DFT results

1. Ba3CaRu2O9 (P-3m1): r2SCAN with spin–orbit coupling orbital moments (spins along c, Ru) -0.015 μB, orbital moments (spins along a, Ru) -0.012 μB
2. Mg2CoIrP2 (Ibam): r²SCAN field gradient Vzz (Ir) -1.66 ×10²¹ V/m², field gradient's asymmetry (Ir) 0.93, quadrupole coupling size (Ir) 32.7 MHz, highest NQR line (Ir) 18.6 MHz
3. Bi12SnO20 (I23), Pb on Bi's site, in the growth that favours it most: r2SCAN with HSE06 band edges formation energy with Fermi level at valence band top (charge +1) -0.02 eV
4. TcMnMg2N4 (P2): r²SCAN effective density of valence states at 300 K 2.3e+19 per cm³, distance to the next valence band of its spin 0.41 eV, distance to the valence top of the other spin 0.00 eV